Simulation summary

r²SCAN gives Y5Zr3N8 in R-3m a calculated band gap Eg of 0.00 eV.

HSE predicts that Zr2KAsN2 in P-3m1 has a calculated band gap Eg of 0.00 eV.